HSE06 gives the calcium bismuth fluoride CaBiF₇ in Cmcm, #63 a calculated Eg (direct) of 4.36 eV.
r2SCANh predicts that AlSbTe in C2/m, #12 has a calculated Eg (direct) of 1.90 eV, a calculated density of 4.27 g/cm³ and an energy relative to competing phases of 20 meV/atom.
HSE06 gives PtSc2TcO6 in Cmmm a calculated Eg (direct) of 2.06 eV.
HSE06 gives the zinc hafnium sulfide ZnHfS₃ in P3m1, #156 a calculated Eg (direct) of 1.44 eV.